[RPBE against the same mixture] Nb3KO8 [Cmcm], compare: mixture: E_RPBE(compound) − E_RPBE(competing-phase mixture) = -47 meV atom⁻¹
[r²SCAN] Sc6Be16Si7 [Fm-3m]: enthalpy of formation = -0.15 eV per atom
[a study of an altermagnet's splitting in HSE06 (with r²SCAN+rVV10's k-mesh correction)] Ru2RbO4F3 [Cm]: average altermagnetic splitting ⟨ΔE⟩ from HSE06 = 0.060 eV
[GGA-PBE] W2TaB4 [Immm]: atomic volume = 9.9 Å³/atom